trigonal GaIn3Se2S2 [P3m1, No. 156] by SevenNet-0+D3(BJ) (machine-learned potential) -> shear modulus (Hill average) 14.62 GPa, Young's modulus (Hill average) 38.43 GPa, elastic constant C11 75.18 GPa, elastic constant C12 31.90 GPa, elastic constant C13 13.41 GPa, elastic constant C33 52.70 GPa
Nb2WMo [Cmmm] by PET-MAD-S 1.6 (machine-learned potential) -> shear modulus (Hill average) 63.63 GPa, Young's modulus (Hill average) 168.4 GPa, Poisson's ratio (Hill average) 0.324, longitudinal speed of sound in a polycrystal 4.613 km/s, transverse speed of sound in a polycrystal 2.356 km/s, elastic Debye temperature 306.5 K
rhombohedral In7As2Sb5 [R3m, No. 160] by PET-OMat-S (machine-learned potential) -> shear modulus (Hill average) 17.40 GPa, Young's modulus (Hill average) 45.38 GPa, elastic constant C11 66.11 GPa, elastic constant C12 27.72 GPa, elastic constant C13 20.67 GPa, elastic constant C33 76.56 GPa
hexagonal MoNbN2 [P-6m2, No. 187] by PET-OMAD-S (machine-learned potential) -> shear modulus (Hill average) 157.8 GPa, Young's modulus (Hill average) 406.5 GPa, elastic constant C11 507.2 GPa, elastic constant C12 228.8 GPa, elastic constant C13 219.0 GPa, elastic constant C33 525.2 GPa
orthorhombic BiGaNi2 [Pmc21, No. 26] by SevenNet-l3i5 (machine-learned potential) -> shear modulus (Hill average) 23.17 GPa, Young's modulus (Hill average) 63.81 GPa
orthorhombic BaPb3HF7 [Amm2, No. 38] by SevenNet-0 (machine-learned potential) -> shear modulus (Hill average) 19.06 GPa, Young's modulus (Hill average) 51.10 GPa, highest zone-centre vibration of the computed cell 850.6 cm⁻¹, Poisson's ratio (Hill average) 0.341, longitudinal speed of sound in a polycrystal 3.428 km/s, transverse speed of sound in a polycrystal 1.684 km/s
cubic Ag3V [Pm-3m, No. 221] by MACE-MPA-0 (machine-learned potential) -> shear modulus (Hill average) 22.04 GPa, Young's modulus (Hill average) 60.09 GPa, elastic constant C11 86.10 GPa, elastic constant C12 66.93 GPa, elastic constant C44 38.08 GPa, Poisson's ratio (Hill average) 0.363
orthorhombic Al2Mg3S6 [Pnnm, No. 58] by PET-MAD-S 1.6 (machine-learned potential) -> shear modulus (Hill average) 26.38 GPa, Young's modulus (Hill average) 67.89 GPa, highest zone-centre vibration of the computed cell 530.3 cm⁻¹, Poisson's ratio (Hill average) 0.287, longitudinal speed of sound in a polycrystal 6.107 km/s, transverse speed of sound in a polycrystal 3.339 km/s
hexagonal AlCuLi6 [P-6m2, No. 187] by PET-OMAD-S (machine-learned potential) -> shear modulus (Hill average) 7.67 GPa, Young's modulus (Hill average) 20.88 GPa, elastic constant C11 34.96 GPa, elastic constant C12 28.45 GPa, elastic constant C13 9.53 GPa, elastic constant C33 61.70 GPa
monoclinic AlGa3In2N6 [Cm, No. 8] by SevenNet-l3i5 (machine-learned potential) -> shear modulus (Hill average) 76.95 GPa, Young's modulus (Hill average) 198.4 GPa
tetragonal LaSi2NbO8 [I-4m2, No. 119] by PBEsol -> shear modulus (Hill average) 66.82 GPa, Young's modulus (Hill average) 178.7 GPa, elastic constant C11 330.6 GPa, elastic constant C12 51.05 GPa, elastic constant C13 122.5 GPa
cubic GaAl3Ir4 [Im-3m, No. 229] by PET-OMAD-S (machine-learned potential) -> shear modulus (Hill average) 100.9 GPa, Young's modulus (Hill average) 263.5 GPa, highest zone-centre vibration of the computed cell 330.0 cm⁻¹, energy of mixing from IrGa and IrAl in the Pm-3m structure 3.422 meV/atom, Poisson's ratio (Hill average) 0.306, longitudinal speed of sound in a polycrystal 5.045 km/s
hexagonal Co3Ti3GeSi2 [P-62m, No. 189] by PET-OMat-S (machine-learned potential) -> shear modulus (Hill average) 86.69 GPa, Young's modulus (Hill average) 222.5 GPa, elastic constant C11 273.1 GPa, elastic constant C12 104.0 GPa, elastic constant C13 134.1 GPa, elastic constant C33 248.6 GPa
ScInAlN3 [P3m1] by PBE -> shear modulus (Hill average) 115.3 GPa, Young's modulus (Hill average) 289.5 GPa, elastic constant C11 377.8 GPa, elastic constant C12 127.2 GPa, elastic constant C13 86.84 GPa
monoclinic HgCd5S3Te3 [Pm, No. 6] by Stillinger-Weber (force field) -> shear modulus (Hill average) 24.85 GPa, Young's modulus (Hill average) 64.04 GPa, Poisson's ratio (Hill average) 0.289, longitudinal speed of sound in a polycrystal 3.763 km/s, transverse speed of sound in a polycrystal 2.051 km/s, elastic Debye temperature 221.5 K
In2Al2PSb3 [Pmm2] by PBEsol -> shear modulus (Hill average) 26.55 GPa, Young's modulus (Hill average) 68.29 GPa